Calculated properties

According to r2SCAN+rVV10, the (101) surface of CdAlSiP3 [P21] has a surface energy γ of 0.85 J/m2. At the DFT (r2SCAN) level, TiCuSi [Pnma] (spin-unpolarized) shows a mass density of 5.68 g/cm^3, a cohesive energy of the solid of 4.99 eV atom⁻¹ and a N(E_F) of 0.564 per eV per atom. At the r2SCAN+rVV10 level, Cs2Sn2O3 [I213] shows a net magnetization of 0.00 μB/atom. At the DFT (r2SCAN) level, Sc2Hf2GeSi2Se [Cmcm] shows a volume per atom of 18.2 Å^3/atom. At the DFT (r2SCAN) level, Rb2Ba3Mo3Re2O20 [I41/a] shows a particle elongation (Gibbs–Wulff construction) of 1, a flatness of the minimum-surface-energy crystal shape of 1.57, a mean specific surface energy of the Wulff polyhedron of 0.37 J/m2, a formation energy of a 5 nm nanoparticle of -2.403 eV atom⁻¹ and an equilibrium crystal shape (ECS) sphericity Ψ of 0.88. At the DFT (r2SCAN) level, a neutral vacant N site in MnFeCr10N12 [P4mm] shows a change in total cell magnetization due to one vacancy of 2.11 μ_B. At the DFT (r2SCAN) level, Y4N3F3 [I213] shows a formation energy per atom of -2.79 eV atom⁻¹. According to DFT (r2SCAN), the (321) face of Ni3Ga3Ge4 [Im-3m] (spin-unpolarized) has a surface energy γ of 0.84 J/m2. According to hybrid DFT (HSE06), CaTb2Al2GeTe8 [P21/m] (remark: 4f levels left out) has a calculated E_g of 1.70 eV. At the DFT (r2SCAN) level, BaSrPt2O6 [Pmmn] shows a mass density of 9.03 g/cm^3, a ΔE vs. competing phases of 68 meV per atom and a cohesive energy of the solid of 4.89 eV atom⁻¹. At the r2SCAN+rVV10 level, Cs2VSe3 [C2/m] shows a net magnetization of 0.00 μB/atom. According to DFT (r2SCAN), Ni2RuSi3 [Pmm2] has a formation energy per atom of -0.44 eV atom⁻¹. At the r2SCAN+rVV10 level, HfNF [P21/m] shows a formation energy per atom of -2.91 eV atom⁻¹. At the r2SCAN+rVV10 level, Cu2SnS3 [Cc] shows a rigidity modulus of 29 GPa and a tensile modulus of 77 GPa. At the r2SCAN+rVV10 level, CsTaWO5F2 [Cm] shows a volume per atom of 15.7 Å^3/atom. At the hybrid DFT (HSE06) level, La7YO12 [C2/c] shows a calculated direct band gap of 4.99 eV, a mass density of 5.84 g/cm^3 and a ΔE vs. competing phases of 10 meV per atom. At the r2SCAN+rVV10 level, GdZn8In14AlSn8Sb32 [P-4] shows a volume per atom of 32.9 Å^3/atom. At the DFT (r2SCAN) level, CoNi2 [P-3m1] shows a maximum local magnetic moment of 1.99 μ_B, a magnetic polarization J of 1.22 T, a Fermi-level spin polarization magnitude of 72 % and a min(E_non-FM) − E_FM of 29 meV per magnetic atom. According to DFT (r2SCAN), Sc2BO2 [R-3m] has a mean specific surface energy of the Wulff polyhedron of 0.49 J/m2, an area fraction of the dominant facet family in the Wulff shape of 78 %, a flatness of the minimum-surface-energy crystal shape of 6.76, a particle elongation (Gibbs–Wulff construction) of 1, an equilibrium crystal shape (ECS) sphericity Ψ of 0.53 and a formation energy of a 5 nm nanoparticle of -2.680 eV atom⁻¹. According to DFT (r2SCAN), Li2Nb3O6 [P-31m] has a rigidity modulus of 70 GPa and a tensile modulus of 175 GPa. At the vdW-DF3-opt2 level, Tl2Ge2S3 [R-3m] shows a mass density of 6.44 g/cm^3 and a ΔE vs. competing phases of 62 meV per atom. According to DFT (r2SCAN), PbGd8O13 [R-3m] has a bulk modulus B_0 of 139 GPa. According to DFT (r2SCAN), the (111) face of La6AgSb5 [Cmcm] has a surface energy γ of 0.55 J/m2. At the DFT (r2SCAN) level, SrLaPt6P2 [P4mm] shows a bulk modulus B_0 of 156 GPa. According to DFT (r2SCAN), the (001) face of K7Cu6Au22 [C2/m] has a work function of 1.54 eV. According to DFT (r2SCAN), strontium chloride phosphate [P63/m] has a mass density of 4.13 g/cm^3, a ΔE vs. competing phases of -16 meV per atom and a cohesive energy of the solid of 5.75 eV atom⁻¹. According to DFT (r2SCAN), the (111) face of Ta2FeOsAl2 [Cmcm] has a surface energy γ of 2.58 J/m2. At the r2SCAN, against HSE06's band edges level, Sr-site Na in Sr8Bi3SbO18 [P-1] shows a defect donor level below the conduction band edge of 1.19 eV, an acceptor ionization energy ΔE_A from the valence band edge of 0.91 eV and a deepest defect transition level, from the nearer of the VBM and CBM of 0.91 eV. At the an estimate of Ce³⁺'s light (r2SCAN+U ΔSCF and a learned potential's force constants) level, LaY3O6 [R3] shows an estimated Stokes shift of the Ce³⁺ emission of 0.77 eV and a predicted full width at half maximum of each of the two Ce³⁺ emission sub-bands at 300 K of 356 meV. At the DFT (r2SCAN) level, Ba8Zr3Ta4O24 [I4/mmm] shows a mass density of 7.18 g/cm^3, a ΔE vs. competing phases of 27 meV per atom and a cohesive energy of the solid of 6.82 eV atom⁻¹. At the HSEsol level, BaBeS2 [I-42d] shows a volume per atom of 21.2 Å^3/atom. At the DFT (r2SCAN) level, Lu5Co4Ge10 [P4/mbm] shows a net magnetization of 0.00 μB/atom.